DFT results

1. hydroxylated (-111) surface of monoclinic HfO2 with terminal and bridging OH coverages of 2.3 and 2.3 nm⁻², respectively, reaction C4H9S* + H* → BuSH at a full inhibitor layer of butanethiol (bound by BuSH + OH* → C4H9S* + H2O; 3.8 per nm²), A = 1.31 nm² per cell: transition-state theory on HSE06-D3(BJ)//r2SCAN+rVV10 (remark: r2SCAN+rVV10 missed its lab check on layers' densities and losses; the loss may only thin the layer; the saddle may be that of another motion) log10 of the net rate per site in s⁻¹, ignoring competing reactions (150 °C) -5.3, log10 of the net rate per site in s⁻¹, ignoring competing reactions (250 °C) -0.7, log10 of the net rate per site in s⁻¹, ignoring competing reactions (350 °C) 2.3, log10 of the net rate per site in s⁻¹, ignoring competing reactions (450 °C) 4.5